First-principles data

CaRu2Si2 (I4/mmm) | r2SCAN meta-GGA | 400–700 nm absorption cross section per volume of a sphere in water in the small-particle limit 19 μm²/μm³ | 700–1350 nm absorption cross section per volume of a sphere in water in the small-particle limit 5.8 μm²/μm³
HfRu3B (Pm-3m) | r2SCAN meta-GGA | 400–700 nm absorption cross section per volume of a sphere in water in the small-particle limit 5.1 μm²/μm³ | 700–1350 nm absorption cross section per volume of a sphere in water in the small-particle limit 6.5 μm²/μm³
MgIn2Ga9 (P4/mmm) | r2SCAN meta-GGA | 400–700 nm absorption cross section per volume of a sphere in water in the small-particle limit 3.7 μm²/μm³ | 700–1350 nm absorption cross section per volume of a sphere in water in the small-particle limit 1.1 μm²/μm³
Zr6PdC4 (Cmcm) | r2SCAN meta-GGA | 400–700 nm absorption cross section per volume of a sphere in water in the small-particle limit 16 μm²/μm³ | 700–1350 nm absorption cross section per volume of a sphere in water in the small-particle limit 6.8 μm²/μm³
PdPtB (Pmn2_1) | r2SCAN meta-GGA | 400–700 nm absorption cross section per volume of a sphere in water in the small-particle limit 15 μm²/μm³ | 700–1350 nm absorption cross section per volume of a sphere in water in the small-particle limit 7.4 μm²/μm³
Ti2CoCu (P4/mmm) | r2SCAN meta-GGA | 400–700 nm absorption cross section per volume of a sphere in water in the small-particle limit 12 μm²/μm³ | 700–1350 nm absorption cross section per volume of a sphere in water in the small-particle limit 7.8 μm²/μm³
Ca2MgPd3Sn4 (P-4m2) | r2SCAN meta-GGA | 400–700 nm absorption cross section per volume of a sphere in water in the small-particle limit 31 μm²/μm³ | 700–1350 nm absorption cross section per volume of a sphere in water in the small-particle limit 5.2 μm²/μm³
AcAg2Ge2 (I4/mmm) | r2SCAN meta-GGA | 400–700 nm absorption cross section per volume of a sphere in water in the small-particle limit 15 μm²/μm³ | 700–1350 nm absorption cross section per volume of a sphere in water in the small-particle limit 7.9 μm²/μm³
Rh5Be6Zn (Immm) | r2SCAN meta-GGA | 400–700 nm absorption cross section per volume of a sphere in water in the small-particle limit 15 μm²/μm³ | 700–1350 nm absorption cross section per volume of a sphere in water in the small-particle limit 6.6 μm²/μm³
Ca2Ru2Al (Immm) | r2SCAN meta-GGA | 400–700 nm absorption cross section per volume of a sphere in water in the small-particle limit 16 μm²/μm³ | 700–1350 nm absorption cross section per volume of a sphere in water in the small-particle limit 4.8 μm²/μm³
LaScPt (P4/nmm) | r2SCAN meta-GGA | 400–700 nm absorption cross section per volume of a sphere in water in the small-particle limit 21 μm²/μm³ | 700–1350 nm absorption cross section per volume of a sphere in water in the small-particle limit 6.2 μm²/μm³
ordered ScSe0.5S0.5 (R3m) | r2SCAN meta-GGA | 400–700 nm absorption cross section per volume of a sphere in water in the small-particle limit 28 μm²/μm³ | 700–1350 nm absorption cross section per volume of a sphere in water in the small-particle limit 6.6 μm²/μm³
PdPtCuAg (R3m) | r2SCAN meta-GGA | 400–700 nm absorption cross section per volume of a sphere in water in the small-particle limit 18 μm²/μm³ | 700–1350 nm absorption cross section per volume of a sphere in water in the small-particle limit 4.6 μm²/μm³
VMo4Ir5 (P4/mmm) | r2SCAN meta-GGA | 400–700 nm absorption cross section per volume of a sphere in water in the small-particle limit 7.7 μm²/μm³ | 700–1350 nm absorption cross section per volume of a sphere in water in the small-particle limit 3.6 μm²/μm³
Sc5Pt2Sb (I4/mcm) | r2SCAN meta-GGA | 400–700 nm absorption cross section per volume of a sphere in water in the small-particle limit 17 μm²/μm³ | 700–1350 nm absorption cross section per volume of a sphere in water in the small-particle limit 6.2 μm²/μm³
YTiGe3 (P6_3/mmc) | r2SCAN meta-GGA | 400–700 nm absorption cross section per volume of a sphere in water in the small-particle limit 9.8 μm²/μm³ | 700–1350 nm absorption cross section per volume of a sphere in water in the small-particle limit 4.1 μm²/μm³
MgBi2 (Cmcm) | r²SCAN+rVV10 | 400–700 nm absorption cross section per volume of a sphere in water in the small-particle limit 15 μm²/μm³ | 700–1350 nm absorption cross section per volume of a sphere in water in the small-particle limit 3.8 μm²/μm³
LaRh2Si (Cmcm) | r2SCAN meta-GGA | 400–700 nm absorption cross section per volume of a sphere in water in the small-particle limit 14 μm²/μm³ | 700–1350 nm absorption cross section per volume of a sphere in water in the small-particle limit 4.6 μm²/μm³
Rh5IrPt4 (P4/mmm) | r2SCAN meta-GGA | 400–700 nm absorption cross section per volume of a sphere in water in the small-particle limit 7.6 μm²/μm³ | 700–1350 nm absorption cross section per volume of a sphere in water in the small-particle limit 1.5 μm²/μm³
Ag4BiSb (F-43m) | r2SCAN meta-GGA | 400–700 nm absorption cross section per volume of a sphere in water in the small-particle limit 14 μm²/μm³ | 700–1350 nm absorption cross section per volume of a sphere in water in the small-particle limit 4.2 μm²/μm³
Nb12In3Si (Pmmm) | r2SCAN meta-GGA | 400–700 nm absorption cross section per volume of a sphere in water in the small-particle limit 11 μm²/μm³ | 700–1350 nm absorption cross section per volume of a sphere in water in the small-particle limit 4.6 μm²/μm³
ScIr2Si (Cmcm) | r2SCAN meta-GGA | 400–700 nm absorption cross section per volume of a sphere in water in the small-particle limit 14 μm²/μm³ | 700–1350 nm absorption cross section per volume of a sphere in water in the small-particle limit 6.6 μm²/μm³
SrRhCuIn (R3m) | r2SCAN meta-GGA | 400–700 nm absorption cross section per volume of a sphere in water in the small-particle limit 27 μm²/μm³ | 700–1350 nm absorption cross section per volume of a sphere in water in the small-particle limit 6.4 μm²/μm³
MgRh2In2 (P4/mbm) | r2SCAN meta-GGA | 400–700 nm absorption cross section per volume of a sphere in water in the small-particle limit 18 μm²/μm³ | 700–1350 nm absorption cross section per volume of a sphere in water in the small-particle limit 7.0 μm²/μm³